DFT results

Calculations on tetragonal GaAl₂N₃ (No. 119) with r2SCAN meta-GGA yield a density of 4.27 g/cm³, an energy above competing phases of 20 meV/atom and a cohesive energy of 5.35 eV/atom.